Computed values

r2SCAN meta-GGA gives HCrO₂ in No. 87 a crystallographic density D_x of 3.562 g/cm³, a mean nearest-neighbour (NN) spacing of 1.435 angstrom, an a-axis lattice constant of 10.28 angstrom, a unit-cell edge length c of 2.999 angstrom and a smallest separation between any chromium atom and another atom of 1.905 angstrom. Experimentally, HCrO2 (bracewellite, Pnma) has a density of 4.47 g/cm³ (single crystal).
DFT (PBEsol) gives AuPt in P4/mmm a crystallographic density D_x of 20.41 g/cm³, a mean nearest-neighbour (NN) spacing of 2.799 angstrom, an a-axis lattice constant of 2.799 angstrom, a unit-cell edge length c of 4.071 angstrom and an average distance from the Pt site to its 12 nearest neighbors of 2.826 angstrom.